DFT results

| formula | space group | method | result |
|---|---|---|---|
| FeZn$_{2}$Ga | I4/mmm, #139 | r2SCAN meta-GGA | electronic DOS at the Fermi energy 0.34 per eV per atom |
| Ca$_{2}$TaIr$_{3}$ | P6$_{3}$/mmc, #194 | r2SCAN meta-GGA | optical reflectivity R at 450 nm 46 %; optical reflectivity R at 550 nm 55 %; optical reflectivity R at 633 nm 56 %; optical reflectivity R at 650 nm 55 % |
| MoPd$_{4}$Pt | P2/m, #10 | r2SCAN meta-GGA | D(E$_{F}$) with spin-orbit interaction 0.86 per eV per atom |
| LiTlSrO3 | P21/m | r2SCAN meta-GGA | electron DOS effective mass 0.37 m0; effective DOS N$_{c}$ (T = 300 K) 5.5e+18 cm^-3; ΔE to next CB 1.84 eV; effective hole mass 2.9 m0; density-of-states mass m$_{d}$* for holes 4.2 m0; effective density of states in the valence band at room temperature 2.1e+20 cm^-3 |
| LaMgIrSi$_{2}$ | I$\bar{4}$m2, #119 | r2SCAN meta-GGA | D(E$_{F}$) with spin-orbit interaction 0.45 per eV per atom; binding energy per atom relative to free atoms (SOC included) 5.02 eV atom⁻¹ |
| La2NiCuC | P4/mmm | r2SCAN meta-GGA | electronic DOS at the Fermi energy 0.83 per eV per atom |
| La$_{2}$Au$_{2}$Sn | P4/mbm, #127 | r2SCAN meta-GGA | compression modulus 74 GPa |
| ScPd$_{8}$Al$_{2}$ | Immm, #71 | r2SCAN meta-GGA | shear modulus G 54.9 GPa; elastic modulus (E) 147 GPa; negative ratio of transverse to axial strain 0.34; theoretical density 9.36 g/cm³; inverse volume compressibility 156 GPa; universal elastic anisotropy (A$_{U}$) 0.33 |
| ZrNiIr$_{2}$ | P4/mmm, #123 | r2SCAN meta-GGA | lightness (L*) 79; redness (a*) 1; CIELAB b* -6; CIELAB chroma C* 6 |
| Sc3RhGa3Sn2 | P-62m | r2SCAN meta-GGA | number of 4p electrons per gallium atom in filled states 2.3; centre of gravity of the occupied Ga 4p states with respect to the Fermi energy -3.89 eV; number of 5s electrons per tin atom in filled states 1.3; centre of gravity of the occupied Sn 5s states with respect to the Fermi energy -8.34 eV; number of 5p electrons per tin atom in filled states 3.1; centre of gravity of the occupied Sn 5p states with respect to the Fermi energy -3.27 eV |
| BaAgAs | P6$_{3}$/mmc, #194 | r2SCAN+rVV10 | pressure coefficient of the band gap dE_g/dP 70.8 meV/GPa; computed V(dE_g/dV) -3.65 eV; computed V(∂E$_{g}$^dir/∂V) -3.65 eV; inverse volume compressibility 51.6 GPa |
| Pd7Se4 | P21212 | r2SCAN meta-GGA | Pd 4d projected DOS at the Fermi level (states/eV per Pd atom) 0.39; Se 4p projected DOS at the Fermi level (states/eV per Se atom) 0.39 |
| Ta$_{2}$FeCo$_{3}$ | R$\bar{3}$m, #166 | r2SCAN meta-GGA | maximum ρλ over the transport axes 14.3 ×10⁻¹⁶ Ω m²; spin polarisation of the current 38 % |
| Mg$_{6}$Pd$_{5}$Au | Cmmm, #65 | r2SCAN meta-GGA | volume-normalised absorption cross-section of a small spherical particle in water over 400–700 nm 30 μm²/μm³; volume-normalised absorption cross-section of a small spherical particle in water over 700–1350 nm 1.8 μm²/μm³ |
| Fe$_{5}$B$_{6}$ | Cmmm, #65 | r2SCAN meta-GGA | C$_{11}$ 472 GPa; C$_{12}$ 159 GPa; C$_{13}$ 121 GPa; C$_{22}$ 502 GPa; C$_{23}$ 144 GPa; C$_{33}$ 349 GPa |
| Y4AsS3 | I4/mmm | r2SCAN meta-GGA | volume-normalised absorption cross-section of a small spherical particle in water over 400–700 nm 40 μm²/μm³; volume-normalised absorption cross-section of a small spherical particle in water over 700–1350 nm 7.0 μm²/μm³ |
| Ca$_{2}$Ag$_{3}$TaO$_{6}$ | C2/m, #12 | r2SCAN meta-GGA | electron effective mass perpendicular to the ab plane 0.27 m0; effective electron mass in the b direction 1.1 m0; effective electron mass in the a direction 1.2 m0 |
| Y$_{2}$Ir$_{4}$ZnSi$_{3}$ | P$\bar{4}$m2, #115 | r2SCAN meta-GGA | number of 3p electrons per silicon atom in filled states 2.9; centre of gravity of the occupied Si 3p states with respect to the Fermi energy -4.37 eV |
| Ba$_{8}$Y$_{3}$Pt$_{4}$O$_{18}$ | Pm$\bar{3}$m, #221 | HSE06 hybrid DFT | computed band-gap energy 0.00 eV |
| Rb3Y3TiS8 | R-3m | r2SCAN+rVV10 | electron effective mass 1.90 m0 |
| MgPdAgAl | F$\bar{4}$3m, #216 | r2SCAN meta-GGA | imaginary part of the interband dielectric function at 3 eV 13; imaginary part of the interband dielectric function at 5 eV 5.0 |
| YPt$_{6}$Ga$_{4}$ | P$\bar{6}$m2, #187 | r2SCAN meta-GGA | maximum ρλ over the transport axes 19.8 ×10⁻¹⁶ Ω m² |
| K$_{2}$PuS$_{3}$ | C2/m, #12 | r2SCAN+rVV10 | effective density of states in the valence band at room temperature 1.3e+20 cm^-3; VB1–VB2 splitting in the spin channel of the VBM 0.01 eV; E$_{VBM}$ − E$_{VBM}$(opposite spin) 0.73 eV |
| ScTaV2O6 | R3 | r2SCAN meta-GGA | Curie temp. 149 K; magnetic ordering temperature in the mean-field approximation 215 K; Curie–Weiss θ -256 K; spin-wave bandwidth 42 meV |